First-principles data

Compound & Space group & Case & Method & Remark & Result \\
\hline
MoRuCoAl & Pmmm & - & LDA & - & magnetocrystalline anisotropy (positive for an easy axis) 0.060 meV/atom; magnetocrystalline anisotropy per volume (positive for an easy axis) 0.742 MJ/m³; orbital moment of the most magnetic element 0.053 μB; Poisson's ratio (Hill average) 0.360; longitudinal speed of sound in a polycrystal 6.249 km/s; transverse speed of sound in a polycrystal 2.919 km/s \\
CrPt5 & Cmmm & - & PBEsol & doubtful & magnetocrystalline anisotropy (positive for an easy axis) -0.022 meV/atom; magnetocrystalline anisotropy per volume (positive for an easy axis) -0.242 MJ/m³ \\
CrPd5As & P4/mmm & - & PBEsol & not the ground state; doubtful & magnetocrystalline anisotropy (positive for an easy axis) 0.005 meV/atom \\
Fe3Pt4In & Pmmm & - & PBEsol & doubtful & magnetocrystalline anisotropy (positive for an easy axis) -0.333 meV/atom \\
FePtNiCu & I-4m2 & - & PBEsol & doubtful & magnetocrystalline anisotropy (positive for an easy axis) 0.070 meV/atom \\
NiCo3 & P4/nmm & - & PBEsol & doubtful: the differences between the cells may be largely numerical noise or rounding & magnetocrystalline anisotropy (positive for an easy axis) -0.018 meV/atom; magnetocrystalline anisotropy per volume (positive for an easy axis) -0.271 MJ/m³ \\
1T-VTe2 & P-3m1 & -0.5% uniaxial strain along [0001] & rev-vdW-DF2 & doubtful & magnetocrystalline anisotropy (positive for an easy axis) -0.213 meV/atom; magnetocrystalline anisotropy per volume (positive for an easy axis) -1.386 MJ/m³ \\
CoIr4Zn & P4/mmm & - & rVV10 & doubtful & magnetocrystalline anisotropy (positive for an easy axis) 0.234 meV/atom; magnetocrystalline anisotropy per volume (positive for an easy axis) 2.636 MJ/m³ \\
Nb2Co4Al3 & P-3m1 & - & LDA & doubtful & magnetocrystalline anisotropy (positive for an easy axis) 0.002 meV/atom; magnetocrystalline anisotropy per volume (positive for an easy axis) 0.026 MJ/m³; orbital moment of the most magnetic element 0.017 μB \\
MnRu4CuGa2 & P4/mmm & - & PBEsol & doubtful & magnetocrystalline anisotropy (positive for an easy axis) 0.035 meV/atom; magnetocrystalline anisotropy per volume (positive for an easy axis) 0.427 MJ/m³ \\
Fe6IrPdAl8 & I4/mmm & - & PBEsol & doubtful & magnetocrystalline anisotropy (positive for an easy axis) -0.029 meV/atom; magnetocrystalline anisotropy per volume (positive for an easy axis) -0.382 MJ/m³ \\
FeIr2 & Fmmm & - & PBEsol & doubtful & magnetocrystalline anisotropy (positive for an easy axis) -0.083 meV/atom; magnetocrystalline anisotropy per volume (positive for an easy axis) -1.025 MJ/m³ \\
MoFe2AuN & P4/mmm & - & PBEsol & doubtful & magnetocrystalline anisotropy (positive for an easy axis) 0.069 meV/atom; magnetocrystalline anisotropy per volume (positive for an easy axis) 0.913 MJ/m³ \\
NbCoSe2 & P-4m2 & +2.4% biaxial strain in the (001) plane & rVV10 & doubtful & magnetocrystalline anisotropy (positive for an easy axis) -0.041 meV/atom \\
NbFeIrNi & Pmmm & -1.5% biaxial strain in the (001) plane & PBEsol & doubtful & magnetocrystalline anisotropy (positive for an easy axis) 0.055 meV/atom; magnetocrystalline anisotropy per volume (positive for an easy axis) 0.686 MJ/m³ \\
MnPtAu2 & P4/mmm & - & PBEsol & not the ground state; doubtful & magnetocrystalline anisotropy (positive for an easy axis) 0.079 meV/atom \\
Co2PtCu & Pmmm & - & PBEsol & - & magnetocrystalline anisotropy (positive for an easy axis) 0.284 meV/atom; magnetocrystalline anisotropy per volume (positive for an easy axis) 3.805 MJ/m³; orbital moment of the most magnetic element 0.082 μB; Poisson's ratio (Hill average) 0.304; longitudinal speed of sound in a polycrystal 5.240 km/s; transverse speed of sound in a polycrystal 2.782 km/s \\
Fe3InCd2 & P4/mmm & - & PBEsol & doubtful & magnetocrystalline anisotropy (positive for an easy axis) -0.177 meV/atom \\
FeIr2Zn & P4/mmm & - & PBEsol & doubtful & magnetocrystalline anisotropy (positive for an easy axis) 0.167 meV/atom; magnetocrystalline anisotropy per volume (positive for an easy axis) 2.035 MJ/m³ \\
LaCoPb & P4/nmm & - & PBEsol & doubtful & magnetocrystalline anisotropy (positive for an easy axis) -0.160 meV/atom; magnetocrystalline anisotropy per volume (positive for an easy axis) -1.068 MJ/m³ \\
MnFeHfGa2 & I-4m2 & on the lattice of MnFeHfSi2 & PBEsol & doubtful & magnetocrystalline anisotropy (positive for an easy axis) 0.247 meV/atom \\
Mn2Zr2CSn2 & I4/mmm & - & LDA & doubtful & magnetocrystalline anisotropy (positive for an easy axis) 0.035 meV/atom; magnetocrystalline anisotropy per volume (positive for an easy axis) 0.364 MJ/m³; orbital moment of the most magnetic element 0.023 μB \\
Ni3Pt & P63/mmc & on the lattice of Ni3Fe & PBEsol & doubtful & magnetocrystalline anisotropy (positive for an easy axis) 0.022 meV/atom; magnetocrystalline anisotropy per volume (positive for an easy axis) 0.335 MJ/m³ \\
FePt2Zn & P4/mmm & +2.4% biaxial strain in the (001) plane & SOGGA & doubtful & magnetocrystalline anisotropy (positive for an easy axis) -0.199 meV/atom; magnetocrystalline anisotropy per volume (positive for an easy axis) -2.314 MJ/m³ \\
TaCoIrNi & Pmmm & - & LDA & - & magnetocrystalline anisotropy (positive for an easy axis) 0.012 meV/atom; magnetocrystalline anisotropy per volume (positive for an easy axis) 0.154 MJ/m³; orbital moment of the most magnetic element 0.033 μB; Poisson's ratio (Hill average) 0.285; longitudinal speed of sound in a polycrystal 5.573 km/s; transverse speed of sound in a polycrystal 3.054 km/s \\
Co2PtPd & P4/mmm & +1% uniaxial strain along [001], other dimensions held & PBEsol & doubtful & magnetocrystalline anisotropy (positive for an easy axis) 0.353 meV/atom; magnetocrystalline anisotropy per volume (positive for an easy axis) 4.375 MJ/m³ \\
CrFeIr2 & Pmmm & +2% biaxial strain in the (001) plane & LDA & doubtful & magnetocrystalline anisotropy (positive for an easy axis) -0.202 meV/atom; magnetocrystalline anisotropy per volume (positive for an easy axis) -2.552 MJ/m³ \\
NbMnCoPt & Pmmm & - & LDA & - & magnetocrystalline anisotropy (positive for an easy axis) -0.123 meV/atom; magnetocrystalline anisotropy per volume (positive for an easy axis) -1.535 MJ/m³; orbital moment of the most magnetic element 0.028 μB; Poisson's ratio (Hill average) 0.264; longitudinal speed of sound in a polycrystal 5.976 km/s; transverse speed of sound in a polycrystal 3.386 km/s \\
FeIr4In3 & P4/mmm & +2.4% biaxial strain in the (001) plane, other dimensions held & LDA & doubtful & magnetocrystalline anisotropy (positive for an easy axis) 0.426 meV/atom; magnetocrystalline anisotropy per volume (positive for an easy axis) 4.242 MJ/m³ \\
HfCoPdIn & P42/mmc & - & LDA & - & magnetocrystalline anisotropy (positive for an easy axis) 0.030 meV/atom; magnetocrystalline anisotropy per volume (positive for an easy axis) 0.306 MJ/m³; orbital moment of the most magnetic element 0.057 μB \\
Co2Pt & P-3m1 & - & WC & doubtful & magnetocrystalline anisotropy (positive for an easy axis) -0.023 meV/atom; magnetocrystalline anisotropy per volume (positive for an easy axis) -0.296 MJ/m³ \\